With DFT (r2SCAN), we obtain for monoclinic NiCo3Si8 [C2/m] (uniaxial strain ∥ [010]: -0.5%) a distance from Co to its farthest first-shell neighbor of 2.313 angstrom and a mean ε_trans of 0.156 %.

Calculations on monoclinic Co5Ru [P2/m] (uniaxial strain ∥ [010]: -0.5%) with DFT (PBE) yield a distance from Co to its farthest first-shell neighbor of 2.574 angstrom and a mean ε_trans of 0.149 %.

With DFT (PBEsol), we obtain for monoclinic CoFe3S2Se2 [Pm] (uniaxial strain ∥ [100]: -2%) a distance from Co to its farthest first-shell neighbor of 2.562 angstrom and a mean ε_trans of 0.563 %.

Calculations on monoclinic NiCoFe2B4 [Pm] (-1% isotropic strain within the (100) plane) with DFT (PBEsol) yield a distance from Co to its farthest first-shell neighbor of 2.145 angstrom and a strain perpendicular to the (100) plane of 0.891 %.

With DFT (PBEsol), we obtain for monoclinic Co2PtPdO4 [C2/m] (+3% isotropic strain within the (100) plane) a distance from Co to its farthest first-shell neighbor of 1.913 angstrom and a strain perpendicular to the (100) plane of -1.582 %.

With DFT (PBEsol), we obtain for orthorhombic Co3La2 [Cmce] a distance from Co to its farthest first-shell neighbor of 2.411 angstrom.

With DFT (PBEsol), we obtain for monoclinic Ni2CoFe5B8 [Pm] (uniaxial strain ∥ [100]: -1%) a distance from Co to its farthest first-shell neighbor of 2.121 angstrom and a mean ε_trans of 0.364 %.

Calculations on monoclinic CuCo2Ru3 [Pm] (uniaxial strain ∥ [010]: -3%) with DFT (PBE) yield a distance from Co to its farthest first-shell neighbor of 2.738 angstrom and a mean ε_trans of 0.921 %.

Calculations on orthorhombic Ni2CoFe [Pmm2] (+1.6% isotropic strain within the (010) plane) with DFT (PBEsol) yield a distance from Co to its farthest first-shell neighbor of 2.508 angstrom and a strain perpendicular to the (010) plane of -1.798 %.

Calculations on Co5Pd [Amm2] (-1.5% biaxial strain in the (001) plane) with DFT (PBEsol) yield a distance from Co to its farthest first-shell neighbor of 2.614 angstrom and a strain perpendicular to the (001) plane of 1.261 %.

With DFT (PBEsol), we obtain for orthorhombic CoIr3 [Cmmm] (+0.75% isotropic strain within the (001) plane) a distance from Co to its farthest first-shell neighbor of 2.674 angstrom and a strain perpendicular to the (001) plane of -0.394 %.

With DFT (PBEsol), we obtain for orthorhombic FeCo [Imma] a distance from Co to its farthest first-shell neighbor of 2.809 angstrom.